Calculations on a sheet of PdSe₆I₂ (No. 2) (3 layers) with rVV10 yield an IP of 5.51 eV.
With r²SCAN+rVV10, we obtain for Sn₂O₃ (No. 148) a me* of 0.94 m₀.
With DFT (PBEsol), we obtain for Ga₂NAs (No. 6) a mean density of states in a window of roughly ±0.4 eV centred on EF of 0.109 states/eV per atom.
With HSE06 hybrid DFT, we obtain for ordered In₀.₅Al₀.₅Bi (No. 122) a computed ε(lowest unoccupied) − ε(highest occupied) of 0.108 eV.